Computed values

crystal	symmetry	method	result
Cu2Ag3Au8	P2/m	r2SCAN meta-GGA	nearest neighbours (Cu–Cu) 2.50 Å; nearest neighbours (Cu–Au) 2.61 Å; nearest neighbours (Ag–Au) 2.84 Å; nearest neighbours (Ag–Ag) 2.87 Å
Ti2FeIr2AuAl2	P-4m2	r2SCAN meta-GGA	nearest neighbours (Ti–Fe) 2.59 Å; nearest neighbours (Ti–Ir) 2.59 Å; nearest neighbours (Fe–Al) 2.62 Å; nearest neighbours (Ir–Al) 2.62 Å; nearest neighbours (Au–Al) 2.70 Å
BaSrNiRh	R3m	r2SCAN+rVV10	nearest neighbours (Ni–Rh) 2.44 Å; nearest neighbours (Sr–Ni) 3.10 Å; nearest neighbours (Ba–Rh) 3.18 Å
ordered ZrPdCuGa0.5Al0.5	P-4m2	r2SCAN meta-GGA	nearest neighbours (Pd–Al) 2.72 Å; nearest neighbours (Zr–Pd) 2.72 Å; nearest neighbours (Zr–Cu) 2.73 Å; nearest neighbours (Cu–Ga) 2.74 Å
Cs3Y(BO3)2	P-3m1	r2SCAN meta-GGA	nearest neighbours (B–O) 1.39 Å; nearest neighbours (Y–O) 2.30 Å; nearest neighbours (Cs–O) 2.95 Å
Ba28In11	Imm2	r2SCAN meta-GGA	nearest neighbours (Ba–In) 3.47 Å
La8NiRh2C	P2/m	r2SCAN meta-GGA	nearest neighbours (La–C) 2.65 Å; nearest neighbours (La–Rh) 2.80 Å; nearest neighbours (La–Ni) 2.81 Å
Li3Ni2F7	Cmc21	r2SCAN+U	nearest neighbours (Li–F) 1.90 Å; nearest neighbours (Ni–F) 1.98 Å
SrNi2Si3	Cmcm	r2SCAN meta-GGA	nearest neighbours (Ni–Si) 2.34 Å; nearest neighbours (Sr–Si) 3.16 Å
TaMnB	P-62m	r2SCAN meta-GGA	nearest neighbours (Mn–B) 2.14 Å; nearest neighbours (Ta–B) 2.40 Å
Ag7Au5	C2/m	r2SCAN meta-GGA	nearest neighbours (Ag–Au) 2.81 Å; nearest neighbours (Au–Au) 2.82 Å; nearest neighbours (Ag–Ag) 2.84 Å
FeNi	Cm	r2SCAN meta-GGA	nearest neighbours (Fe–Ni) 2.44 Å
Ca2MgPt4Ge3	P-4m2	r2SCAN meta-GGA	nearest neighbours (Pt–Ge) 2.43 Å; nearest neighbours (Mg–Pt) 2.60 Å; nearest neighbours (Ca–Ge) 3.20 Å
HfCo6Si4	P-6m2	r2SCAN meta-GGA	nearest neighbours (Co–Si) 2.24 Å; nearest neighbours (Hf–Si) 2.83 Å
Mg2Ni3Sn2	R3m	r2SCAN meta-GGA	nearest neighbours (Ni–Sn) 2.57 Å; nearest neighbours (Mg–Ni) 2.58 Å
SrMgPd2Zn	I-4m2	r2SCAN meta-GGA	nearest neighbours (Mg–Pd) 2.62 Å; nearest neighbours (Pd–Zn) 2.62 Å; nearest neighbours (Sr–Pd) 3.29 Å